Calculated properties

When trigonal MgCd₂ZnTe₄ in #156 is calculated with DFT (LDA), the formation energy is -0.5 eV/atom.

We ran DFT-PBEsol on monoclinic MgCdGe₂O₄ in #6 (remark: doubtful: it includes the strain energy of another functional's geometry) and found that its formation energy is -1.4 eV/atom.

When tetragonal LaMnGe₂ in #141 is calculated with DFT-PBE, the formation energy is -0.5 eV/atom.

We ran rev-vdW-DF2 on trigonal H₂NiO₂ in #156 (remark: not the ground state) and found that its formation energy is -0.7 eV/atom. In experiments on H2NiO2 (P-3m1), the formation enthalpy is -529.7 kJ/mol (298 K).

We ran DFT-PBE on cubic RbLiTi₄O₈ in #216 and found that its formation energy is -2.6 eV/atom.

We ran PET-OMat-S (machine-learned potential) on monoclinic Pt₂Ni₂SiGe₃ in #6 and found that its formation energy is -0.4 eV/atom.

When trigonal Ba₂CaSi₆ in #164 is calculated with PBE+D3 (remark: doubtful: it includes the strain energy of another functional's geometry), the formation energy is -0.4 eV/atom.

When CsCl-type PdMg is calculated with PET-OMAD-S (machine-learned potential), the formation energy is -0.7 eV/atom.